First-principles data

## LiCdHgGaTe4 [No. 82]
DFT-r2SCAN results
V/N: 32.7 A^3/atom

## ordered CdS0.6Se0.4 [No. 71], neutral sulfur vacancy defect (site 1 of 2), 30-atom simulation cell
DFT-r2SCAN results
average outward displacement of the defect's nearest neighbors: 0.130 angstrom
maximum atomic displacement in the host lattice: 0.161 angstrom

## intermetallic Au3In2Bi (010) [No. 63], 3.8 Å thick
DFT-HSE06 results
work function Φ: 3.97 eV

## Ca4S3 (calcium sulfide) [No. 166], (10-11)-oriented surface, 3.4 Å thick
N12 results
work function Φ: 2.71 eV

## Pb2Sn2S3Se [P4mm], (110) surface, 11.7 Å film
DFT (LDA) results
electron affinity: 3.51 eV

## ordered CdS0.25Se0.75 [No. 31], tellurium incorporated on the selenium sublattice (site 1 of 2), sublattice concentration 1/12
DFT-r2SCAN results
lattice parameter a: 8.624 angstrom
lattice parameter b: 7.469 angstrom
c lattice constant: 7.032 angstrom
average distance from the impurity site to the 4 nearest atoms: 2.806 angstrom
volume change per atom: 1.278 %

## intermetallic CoAl5 [No. 140], neutral aluminum vacancy defect (2-fold site), 24-site supercell, μ_Co at the Co-rich limit
PET-OMat-S (machine-learned potential) results
defect formation enthalpy ΔH_f: 1.36 eV

## AgHg2GaSe3S [Cm]
DFT-PBEsol results
polycrystalline shear modulus in the Voigt-Reuss-Hill approximation: 16.61 GPa
Hill Young's modulus E_H: 45.36 GPa
largest normal-mode wavenumber at the simulation cell's Brillouin-zone center: 309.6 cm⁻¹
excess enthalpy over a mechanical mixture of I-42m AgHg2GaSe4 and I-42m AgHg2GaS4: 2.236 meV/atom
isotropic Poisson ratio (VRH): 0.366
longitudinal sound velocity v_l (polycrystalline): 3.383 km s⁻¹

## Li2CoSnS4 [Pc]
N12 results
maximum spin magnetic moment on a single atom: 2.189 μB

## AuHgS (gold mercury sulfide) [No. 12], (001)-oriented surface, 6.5 Å thick
DFT-r2SCAN results
calculated E_gap: 0.00 eV

## intermetallic NiCuAl2 [No. 160]
EAM (force field) results
remark: doubtful: it relaxed to a cell whose proportions differ from the given one's by over 8%
bulk elastic modulus: 81 GPa

## Co2NiAl5 [R-3m], Cu substituting for Co, 12.5% Cu
DFT-r2SCAN results
DOS near E_F (about ±0.4 eV): 0.634 states/eV per atom
spin polarization near the Fermi level: -48.50 %
M_tot per cell: 14.15 μB
maximum spin magnetic moment on a single atom: 1.757 μB